Computed values

Within RPBE, La3Ge2Si2 (space group C2/m) (compare: mixture) is found to have a bandgap computed using the RPBE functional of 0.00 eV.